Computed values

- amorphous InGaZnO4 with a low mass density of 5.53 g cm⁻³, Zn atom (bonded to 4 O at 1.92 to 2.09 Å), pristine, quenched model 3: LAK on r2SCAN geometries (remark: such values missed their lab check; a learned potential made the glass) ⁶⁷Zn NMR quadrupolar coupling parameter C_Q 23.1 MHz
- amorphous In-Ga-Zn oxide (In:Ga:Zn = 1:3:6), Zn atom (bonded to 4 O; 2.66 Å from the defect) at interstitial H (charge -1; as a hydroxyl; nearest metals Zn at 2.4 Å, Zn at 2.4 Å, Zn at 2.6 Å, Zn at 2.7 Å and In at 2.7 Å): LAK on r2SCAN geometries (remark: such values missed their lab check; a learned potential made the glass; it may ionize in a larger cell; metals trap two of the electrons, and in HSE06 such forms are almost never as stable as charge +1) ⁶⁷Zn NMR quadrupolar coupling parameter C_Q 19.4 MHz
- amorphous In-Zn oxide (In:Zn = 1:3), Zn atom (bonded to 4 O; 3.12 Å from the defect) at interstitial H (charge +1; as a hydroxyl; nearest metals Zn at 2.3 Å, Zn at 2.4 Å, Zn at 2.4 Å, Zn at 2.6 Å and Zn at 2.6 Å): HSE06 on r2SCAN geometries (remark: such values missed their lab check; a learned potential made the glass) ⁶⁷Zn NMR quadrupolar coupling parameter C_Q -20.4 MHz
- non-crystalline In–Ga–Zn oxide with [In]:[Ga]:[Zn] = 1:1:2, Zn atom (bonded to 5 O at 1.95 to 2.44 Å), pristine, quenched model 1: LAK on r2SCAN geometries (remark: such values missed their lab check; a learned potential made the glass) ⁶⁷Zn NMR quadrupolar coupling parameter C_Q -20.6 MHz
- non-crystalline In–Ga–Zn oxide with [In]:[Ga]:[Zn] = 1:1:4, Zn atom (neighbours O at 1.92, 2.01 and 2.01 Å; H at 1.66 Å; nearest metal Zn at 2.57 Å; 1.66 Å from the defect) at interstitial H (charge -1; as H on metal; nearest metals Zn at 1.7 Å, Zn at 1.8 Å, Zn at 2.4 Å, Zn at 2.6 Å and Zn at 2.6 Å): r2SCAN (remark: such values missed their lab check; a learned potential made the glass; usually not the lowest form at this charge) ⁶⁷Zn NMR quadrupolar coupling parameter C_Q -19.9 MHz, η_Q 0.27
- a-GaZnO (Ga:Zn = 1:2), Zn atom (bonded to 4 O; 3.71 Å from the defect) at interstitial H (charge -1; as a hydroxyl; nearest metals Ga at 2.3 Å, Zn at 2.4 Å, Ga at 2.7 Å, Ga at 2.8 Å and Zn at 2.9 Å): HSE06 on r2SCAN geometries (remark: such values missed their lab check; a learned potential made the glass; metals trap two of the electrons, and in HSE06 such forms are almost never as stable as charge +1) ⁶⁷Zn NMR quadrupolar coupling parameter C_Q -17.0 MHz
- non-crystalline In–Ga–Zn oxide with [In]:[Ga]:[Zn] = 5:1:6, Zn atom (bonded to 4 O; 3.79 Å from the defect) at interstitial H (charge -1; as H on metal; nearest metals In at 2.1 Å, In at 2.2 Å, In at 2.2 Å, In at 2.9 Å and Zn at 2.9 Å): LAK on r2SCAN geometries (remark: such values missed their lab check; a learned potential made the glass; usually not the lowest form at this charge) ⁶⁷Zn NMR quadrupolar coupling parameter C_Q 17.0 MHz